Calculated properties

Within r2SCAN meta-GGA, a neutral Ga-on-Mn antisite defect (GaMn) in tetragonal MnFeGa$_2$ (P4/mmm, tetragonal) (32-site supercell) is found to have a density of states within about 0.4 eV of the Fermi level of 0.459 states/eV per atom, a spin polarisation near the Fermi level of -18.68 %, a net spin moment of the cell of 41.52 μB and a largest spin moment on one atom of 3.452 μB.
Neutral interstitial H ($\mathrm{H_{i}}$) in monoclinic Si$_8$CGe$_7$ (Cm, monoclinic) (32-site supercell) was studied in GFN1-xTB (tight binding), where its density of states within about 0.4 eV of the Fermi level equals 0.148 states/eV per atom.
Within r2SCAN+D3(BJ), monoclinic VSnS$_4$ (C2/m, monoclinic) is found to have a density of states within about 0.4 eV of the Fermi level of 0.386 states/eV per atom, a spin polarisation near the Fermi level of 68.20 % and a largest spin moment on one atom of 1.176 μB.
Within HISS, a Ga atom occupying a Cr lattice site (GaCr) in rock-salt CrN (1/16 substitution) (remark: not the ground state) is found to have a density of states within about 0.4 eV of the Fermi level of 0.001 states/eV per atom and a largest spin moment on one atom of 2.679 μB.
NbSnPt2S8 (C2/m) was studied in HSE06 hybrid DFT, where its density of states within about 0.4 eV of the Fermi level equals 0.163 states/eV per atom.
A neutral missing Cl atom (VCl) in a sheet of ZrCl (36-site supercell) was studied in SOGGA, where its density of states within about 0.4 eV of the Fermi level equals 0.516 states/eV per atom.
A Sn atom occupying an Al lattice site (SnAl) (next to 6 Ni) in trigonal Pt$_2$Ni$_2$Cu$_2$Al$_9$ (P$\bar{3}$m1, trigonal) (1/27 substitution) was studied in r2SCAN+SOC, where its density of states within about 0.4 eV of the Fermi level equals 0.196 states/eV per atom.
orthorhombic Ca$_2$Ir$_4$InGe$_3$ (C222, orthorhombic) was studied in DFT (PBEsol), where its density of states within about 0.4 eV of the Fermi level equals 0.422 states/eV per atom.
A Pb atom occupying an Ag lattice site (PbAg) in rhombohedral YAgAl$_4$Ge$_2$ (R$\bar{3}$m, rhombohedral) (1/4 substitution) was studied in DFT (PBEsol), where its density of states within about 0.4 eV of the Fermi level equals 0.325 states/eV per atom.
Within r2SCAN+SOC, a neutral Ti-on-Pd antisite defect (TiPd) in tetragonal TiRh$_2$Pd (P4/mmm, tetragonal) (32-site supercell) is found to have a density of states within about 0.4 eV of the Fermi level of 0.745 states/eV per atom.
Within AM05, a neutral missing Zr atom (VZr) (13-fold site) in tetragonal MgZr$_2$Pt (P4mm, tetragonal) (32-site supercell) is found to have a density of states within about 0.4 eV of the Fermi level of 0.668 states/eV per atom.
Within OFR2, Ti6Ge2Si (P31m) is found to have a density of states within about 0.4 eV of the Fermi level of 0.684 states/eV per atom.
A neutral Ge-on-Ni antisite (4-fold site) in Y2Ni3IrGe4 (P-4m2) (30-atom cell) was studied in r2SCAN meta-GGA, where its density of states within about 0.4 eV of the Fermi level equals 0.417 states/eV per atom.
A neutral missing La atom (VLa) in tetragonal LaYCu$_2$ (P4/mmm, tetragonal) (32-site supercell) was studied in DFT (PBEsol), where its density of states within about 0.4 eV of the Fermi level equals 0.833 states/eV per atom.
6H-BaFeO$_3$ (P6$_3$/mmc, hexagonal) was studied in DFT (PBEsol), where its density of states within about 0.4 eV of the Fermi level equals 0.258 states/eV per atom, its spin polarisation near the Fermi level equals -55.93 % and its largest spin moment on one atom equals 3.419 μB.
rhombohedral Pt$_3$NiSe$_8$ (R$\bar{3}$m, rhombohedral) was studied in r2SCAN+D3(BJ), where its density of states within about 0.4 eV of the Fermi level equals 0.192 states/eV per atom.
Within DFT (PBEsol), a neutral missing Pd atom (VPd) in rhombohedral Pt$_5$Pd$_3$ (R$\bar{3}$m, rhombohedral) (32-site supercell) is found to have a density of states within about 0.4 eV of the Fermi level of 1.538 states/eV per atom.
Within DFT (PBEsol), trigonal ZrCo$_3$Ni$_3$Ge$_6$ (P31m, trigonal) is found to have a density of states within about 0.4 eV of the Fermi level of 0.685 states/eV per atom.
Within DFT (PBEsol), Se substituting for S (site 1 of 2) in BaTi4S8 (R-3m) (12.5% Se) is found to have a density of states within about 0.4 eV of the Fermi level of 0.494 states/eV per atom.
A S atom occupying a Cl lattice site (SCl) in melanothallite (Cu$_2$OCl$_2$) (25% S doping) was studied in DFT-LDA, where its density of states within about 0.4 eV of the Fermi level equals 0.590 states/eV per atom.
Within DFT (PBEsol), Cu at the Ir position in BiIrTi$_6$ (Pm$\bar{3}$, cubic) (1 of 4 replaced) is found to have a density of states within about 0.4 eV of the Fermi level of 1.123 states/eV per atom.
orthorhombic HfTi$_2$N$_4$ (Cmcm, orthorhombic) was studied in HSEsol, where its density of states within about 0.4 eV of the Fermi level equals 0.032 states/eV per atom.
A Mn atom occupying a Ni lattice site (MnNi) in tetragonal HfZrNi$_2$Ge$_4$ (P4mm, tetragonal) (1/8 substitution) was studied in GAM, where its density of states within about 0.4 eV of the Fermi level equals 0.592 states/eV per atom.
A Cr atom occupying an In lattice site (CrIn) in cubic Pd$_3$In (Pm$\bar{3}$m, cubic) (1/8 substitution) was studied in HSE03, where its density of states within about 0.4 eV of the Fermi level equals 0.596 states/eV per atom, its spin polarisation near the Fermi level equals 8.37 % and its largest spin moment on one atom equals 3.762 μB.
Within HSE06 hybrid DFT, a neutral missing Rh atom (VRh) (site 1 of 2) in tetragonal IrRh$_4$Al$_5$ (P4/mmm, tetragonal) (40-site supercell) is found to have a density of states within about 0.4 eV of the Fermi level of 0.185 states/eV per atom.
tetragonal FeAl$_2$B$_2$ (P4/mbm, tetragonal) was studied in HSE06 hybrid DFT, where its density of states within about 0.4 eV of the Fermi level equals 0.230 states/eV per atom, its spin polarisation near the Fermi level equals -40.36 % and its largest spin moment on one atom equals 1.597 μB.
Within HSE06 hybrid DFT, hexagonal Ca$_2$Mg$_3$Zn (P6$_3$/mmc, hexagonal) is found to have a density of states within about 0.4 eV of the Fermi level of 0.477 states/eV per atom.
Within r2SCAN meta-GGA, a neutral missing N atom (VN) in trigonal Y$_4$CNS$_2$ (P$\bar{3}$m1, trigonal) (32-site supercell) is found to have a density of states within about 0.4 eV of the Fermi level of 0.287 states/eV per atom.
Within HISS, hexagonal Hf$_3$Ti$_2$Sb$_3$ (P6$_3$/mcm, hexagonal) is found to have a density of states within about 0.4 eV of the Fermi level of 0.567 states/eV per atom.
Within vdW-DF3-opt1, a neutral Sc-on-Ni antisite defect (ScNi) in rhombohedral Sc$_4$Ru$_2$NiGa (R$\bar{3}$m, rhombohedral) (32-site supercell) is found to have a density of states within about 0.4 eV of the Fermi level of 0.676 states/eV per atom.
Within r2SCAN+rVV10, a neutral Ir-on-Mo antisite defect (IrMo) in orthorhombic MoIr$_2$Co (Cmcm, orthorhombic) (32-site supercell) is found to have a density of states within about 0.4 eV of the Fermi level of 0.630 states/eV per atom, a spin polarisation near the Fermi level of 13.66 %, a net spin moment of the cell of 13.92 μB and a largest spin moment on one atom of 1.698 μB.
YPt4Ga2Al (R-3m) was studied in DFT (PBEsol), where its density of states within about 0.4 eV of the Fermi level equals 0.290 states/eV per atom.